[PBEsol on HSE06 geometries] GaN, (Ca_Ga–As_N) defect complex, charge +2, spin 1/2, about C1 symmetry, nucleus: Ga with 3 N at 1.91 to 1.93 Å and 1 As at 2.36 Å, 2.36 Å from the atom with the most spin (remark: the isotropic part lacks core polarization): isotropic hyperfine parameter a(⁶⁹Ga) = -0.19 MHz, dipolar hyperfine coupling T(⁶⁹Ga) (A∥ = A_iso + 2T) = 10.9 MHz